(103)-oriented Ni₂NaGe₂ surface in No. 121, no spin by DFT-r2SCAN -> E_surf 0.90 J m-2